First-principles data

Compound, Case, Theory, Remark, Result
bond-breaking step CH3CH2I* → CH2CH2I* + hydrogen adatom on iridium (111) with a preadsorbed CO density of 7.8 nm⁻², A = 1.03 nm², rev-vdW-DF2, "this method missed its lab check on clean surfaces' barriers; the layer rearranges into a higher form than its reference, and a lower one may exist; the barrier may be too high, as the path starts above the reactants' lowest state", activation barrier from the adsorbed reactant 1.67 eV; reverse activation barrier from the separately adsorbed products 1.05 eV
the reaction CH3CHCHC* → CH3CCHC* + H* on Rh(100), -, RPBE//rev-vdW-DF2, -, activation barrier from the adsorbed reactant 0.92 eV
bond-breaking step H2O* → OH* + hydrogen adatom on ruthenium (0001) with a preadsorbed C2H5 density of 5.9 nm⁻², A = 1.02 nm², r2SCAN+rVV10//rev-vdW-DF2, the same calculation in rev-vdW-DF2 missed its lab check on clean surfaces' barriers, activation barrier from the adsorbed reactant 0.59 eV; reverse activation barrier from the separately adsorbed products 1.17 eV; energy of the transition state relative to the gas-phase reactant 0.35 eV
elementary step HCHO* → CH2* + O* on Mo(110) precovered with 2.3 cyclopentadienyl groups per nm², A = 1.75 nm², optB88-vdW//rev-vdW-DF2, the same calculation in rev-vdW-DF2 missed its lab check on clean surfaces' barriers, activation barrier from the adsorbed reactant 0.43 eV; reverse activation barrier from the separately adsorbed products 2.11 eV